DFT results

* YGe3 (Pm-3m): r2SCAN meta-GGA total magnetic moment per atom 0.00 μB per atom
* Y5CoGe3 (P6_3/mcm): r2SCAN meta-GGA total magnetic moment per atom 0.02 μB per atom
* V14GaBi (F23): DFT (PBEsol) total magnetic moment per atom 0.00 μB per atom
* cubic RbCaCl3: r2SCAN meta-GGA total magnetic moment per atom 0.00 μB per atom
* NaLuHf2O4F4 (I-42m): r2SCAN meta-GGA total magnetic moment per atom 0.00 μB per atom
* NiRuF7 (Imma): r²SCAN+U total magnetic moment per atom 0.11 μB per atom
* PbBiTh4N4 (Cmme): r²SCAN+rVV10 total magnetic moment per atom 0.00 μB per atom
* IOF3 (Cm): r2SCAN meta-GGA total magnetic moment per atom 0.00 μB per atom
* monoclinic LiBO2: r²SCAN+rVV10 total magnetic moment per atom 0.00 μB per atom
* W6Ni3Si4 (C2/m): r2SCAN meta-GGA total magnetic moment per atom 0.00 μB per atom
* TcP4 (Pbca): r2SCAN meta-GGA total magnetic moment per atom 0.00 μB per atom
* Na2MnO3 (C2/m): r2SCAN meta-GGA total magnetic moment per atom 0.00 μB per atom
* Mn3PtB2 (Amm2): r2SCAN meta-GGA total magnetic moment per atom 0.00 μB per atom
* GdMg2Cu3 (P4/nmm): r2SCAN meta-GGA total magnetic moment per atom 0.00 μB per atom
* TcMnAs (Ama2): r2SCAN meta-GGA total magnetic moment per atom 1.28 μB per atom
* CuMnCrO4 (Imma): r2SCAN meta-GGA total magnetic moment per atom 0.00 μB per atom
* Na2GaBO4 (I-4): r2SCAN meta-GGA total magnetic moment per atom 0.00 μB per atom
* MnCuP (P4/nmm): HSE06+D3 total magnetic moment per atom 0.00 μB per atom
* MgCoRuSn (F-43m): r2SCAN meta-GGA total magnetic moment per atom 0.00 μB per atom
* Mn2NiPtSb2 (I-42d): r2SCAN meta-GGA total magnetic moment per atom 1.37 μB per atom
* Na2Ta5S12 (P31m): r2SCAN meta-GGA total magnetic moment per atom 0.00 μB per atom
* TaMoTcTe6 (P1): r²SCAN+rVV10 total magnetic moment per atom 0.00 μB per atom
* BaLaRu2O6 (Cmmm): r2SCAN meta-GGA (remark: the magnetic order is undecided) total magnetic moment per atom 0.30 μB per atom
* TaNiAl (Cmcm): r2SCAN meta-GGA (remark: the magnetic order is undecided) total magnetic moment per atom 0.00 μB per atom